Simulation summary

Formula; System; Theory; Remark; Surface-normal component of the infrared intensity per cell [km/mol]
amorphous SiO2 with a surface OH density of 4.1 nm⁻²; "band of the Si-O stretch of OH bonded to Si (the lower in wavenumber of 2 such; 2 modes per cell) at the reacting site after the step O-H* + SiMe3(OEt) → O-SiMe2(OEt)* + CH4, computational cell 1.5 nm² in area"; r2SCAN+rVV10; "not checked against measurements; one small patch, and a learned potential made the glass; the product may have lower forms"; 36